## Pb4SSe2Te (R3m)
mTASK results
computed E_gap: 1.6 eV

## ordered In1.5Al1.5NSb2 (P3m1)
r2SCAN results
E_form: 0.1 eV per atom

## BaPtZn2 (R-3m)
r2SCAN+SOC results
density of electronic states g(E) within roughly 0.2 eV on either side of the Fermi level: 0.503 states/eV per atom
⟨vF⟩: 5.174 10⁵ m/s

## Ti3TaZn2 (P-3m1)
HSE06 results
density of electronic states g(E) within roughly 0.2 eV on either side of the Fermi level: 0.890 states/eV per atom
modulus of rigidity (Hill average): 63.37 GPa
VRH-averaged elastic modulus E: 164.3 GPa
c11: 221.6 GPa
c12: 115.5 GPa
c13: 75.58 GPa

## LaOF (P4/nmm)
r2SCAN results
lowest optical-branch frequency at the BZ center (negative for an imaginary mode): 84.31 1/cm

## ordered Sn0.375Si0.625 (R3m), under 4 GPa pressure
r2SCAN results
volume: 24 Å³/atom

## LuCuSn (P63/mmc)
BEEF-vdW results
volume: 21 Å³/atom

## TiZn2Al (P4/mmm)
PBEsol results
bulk modulus K: 116 GPa